Calculated properties

A Sn_Si-V_O pair in α-quartz silica in P3221 (charge +1, spin 1/2, about C1 symmetry, nucleus: Sn with 3 O at 1.93 to 1.95 Å, part of the defect and with the most spin) was studied in DD-PBE0 on HSE06 geometries (remark: this charge is never the stable one; the isotropic part lacks core polarization), where its a_iso(¹¹⁹Sn) equals -13483 MHz and its anisotropic ¹¹⁹Sn hyperfine coupling constant b (A∥ = a + 2b) equals -376 MHz.
Mg_Sn in rutile tin dioxide (charge -1, spin 1/2, about Cs symmetry, nucleus: Sn with 6 O at 2.06 to 2.07 Å, 4.82 Å from the atom with the most spin, mean of 2 alike) was studied in DFT-HSE06 (remark: the isotropic part lacks core polarization), where its a_iso(¹¹⁹Sn) equals 13.1 MHz and its anisotropic ¹¹⁹Sn hyperfine coupling constant b (A∥ = a + 2b) equals -0.69 MHz.
Within DFT-HSE06, a Sn_Si-F_i pair in c-silicon (charge 0, spin 1/2, about Cs symmetry, nucleus: Sn with 1 F at 2.20 Å and 3 Si at 2.51 Å, part of the defect and with the most spin) (remark: this charge is never the stable one; probably depends on the cell's size; the isotropic part lacks core polarization) is found to have an a_iso(¹¹⁹Sn) of -975 MHz and an anisotropic ¹¹⁹Sn hyperfine coupling constant b (A∥ = a + 2b) of -157 MHz.
Sn on Hf's site next to interstitial H in monoclinic HfO2 in P21/c (charge 0, spin 1/2, about C1 symmetry, nucleus: Sn with 6 O at 2.05 to 2.34 Å, part of the defect and with the most spin) was studied in DD-PBE0 on HSE06 geometries (remark: this charge is never the stable one; the isotropic part lacks core polarization), where its a_iso(¹¹⁹Sn) equals -25811 MHz and its anisotropic ¹¹⁹Sn hyperfine coupling constant b (A∥ = a + 2b) equals -69.0 MHz.
Within DFT-HSE06, a Sn_Zn-V_Zn pair in wurtzite zinc oxide in P63mc (charge +1, spin 1/2, about C1 symmetry, nucleus: Sn with 5 O at 1.92 to 2.28 Å, part of the defect, 4.41 Å from the atom with the most spin) (remark: the isotropic part lacks core polarization) is found to have an a_iso(¹¹⁹Sn) of 4.50 MHz and an anisotropic ¹¹⁹Sn hyperfine coupling constant b (A∥ = a + 2b) of -0.31 MHz.